Calculated properties

Formula	Symmetry	Functional	Formation energy per atom [eV/atom]
monoclinic Cr₃CsAs₃	No. 11	r2SCAN	-0.33
trigonal V₃ZrS₈	No. 164	LDA	-1.08
hexagonal gadolinium indate (GdInO₃)	No. 185	r2SCAN	-2.79
rhombohedral W₂Na₉N₇	No. 146	r2SCAN	-0.37